Compound  Symmetry  Case  expt.  Theory  Remark  ΔE_f [eV per atom]
BInP2  P3m1, trigonal  -  -  r2SCAN meta-GGA  -  0.1
AlGa2Li3O6  C2/m, monoclinic  -  -  DFT (PBEsol)  -  -2.3
Mg2ZnCuO4  Pm  -  -  RPBE  doubtful: it includes the strain energy of another functional's geometry  -1.6
BiSbTe3  Immm, orthorhombic  -  -  DFT (PBE)  -  0.0
InGa2AlSbAs3  Cm  -  -  PET-OMAD-S (machine-learned potential)  -  -0.2
SnP2S6  R3  sheet, 1 layer  -  PET-OMat-S+D3(BJ) (machine-learned potential)  -  -0.3
As2In3N  P3m1, trigonal  -  -  DFT (PBE)  doubtful: it includes the strain energy of another functional's geometry  0.1
Al2TaTi  Pmmm, orthorhombic  -  -  DFT (PBEsol)  -  -0.3
AlAs2Ga2P  C2, monoclinic  -  -  MACE-MPA-0 (machine-learned potential)  -  -0.4
TiSiO4  C2/m  -  -  DFT (PBE)  doubtful: it includes the strain energy of another functional's geometry  -2.7
InGaSSe  R3m  -  -  PBE+D3(BJ)  -  -0.5
Al2Ga4N3PSb2  Pm, monoclinic  -  -  r2SCAN meta-GGA  doubtful: it includes the strain energy of another functional's geometry  -0.3
CdO4Sn3  Amm2, orthorhombic  -  -  DFT-LDA  doubtful: it includes the strain energy of another functional's geometry  -1.4
Al3B2InP6  Cm, monoclinic  -  -  DFT (PBEsol)  -  -0.3
Ge2PdPt3Si2  Pm, monoclinic  -  -  DFT (PBEsol)  -  -0.6
AgAsFe  P4/nmm, tetragonal  -  -  SevenNet-l3i5 (machine-learned potential)  doubtful: it relaxed to a cell whose proportions differ from the given one's by over 8%  0.0
Sb4Se3Te3  C2/m, monoclinic  -  -  PBEsol+D3(BJ)  doubtful: it includes the strain energy of another functional's geometry  -0.2
HfO5S  Pnma, orthorhombic  -  -  RPBE  doubtful: it includes the strain energy of another functional's geometry  -2.1
AlGaO6Sc2  R3, rhombohedral  -  -  DFT (PBEsol)  doubtful: it includes the strain energy of another functional's geometry  -3.0
NaLaHfSnO6  I-4  -  -  r2SCAN meta-GGA  -  -3.0
B2 RuZr  Pm-3m, cubic  -  formation enthalpy -150 kJ/mol (calorimetry)  SevenNet-l3i5 (machine-learned potential)  -  -0.7
Ge2SnTe3  Cm, monoclinic  -  -  DFT-LDA  doubtful: it includes the strain energy of another functional's geometry  -0.1
Nb2TiMoS8  Pm  -  -  DFT (PBEsol)  -  -0.9
N4OSSi2Ti2  Cm, monoclinic  -  -  DFT (PBE)  -  -1.4